DFT results

We ran r2SCAN meta-GGA on an extra C atom in amorphous Ta4N5 (mean over cells, without zero-point energy) (remark: not checked against measurements; a most stable site has a host atom moved to another place, and a lower one may have been missed; a cell of the glass isn't fully settled; a learned potential made the glass) and found that its ΔE_sol per atom at the most stable site, referenced to diamond is -0.68 eV.

When an extra N atom in amorphous Al60Ti40 (in one cell, at the most stable site, with nearby atoms Ti 1.94, Ti 1.98, Ti 2.11, Ti 2.12, Ti 2.14 Å away, without zero-point energy) is calculated with RPBE on rescaled r2SCAN geometries (remark: not checked against measurements; a learned potential made the glass), the solution energy per atom at the energetically most favourable site, relative to N₂(g) is -2.31 eV.

We ran PBEsol on rescaled r2SCAN geometries on an extra C atom in amorphous W4N (mean over cells, without zero-point energy) (remark: not checked against measurements; the glass itself settled at a site, which makes this unsure; a cell of the glass isn't fully settled; a most stable site has a host atom moved to another place, and a lower one may have been missed; a learned potential made the glass) and found that its ΔE_sol per atom at the most stable site, referenced to diamond is -0.93 eV.

We ran r2SCAN meta-GGA on an excess carbon atom in a-TaC (single cell, most stable site, neighbours Ta 2.12, 2.16, 2.27, 2.29, 2.34 Å, no ZPE) (remark: not checked against measurements; a learned potential made the glass) and found that its ΔE_sol per atom at the most stable site, referenced to diamond is -0.11 eV.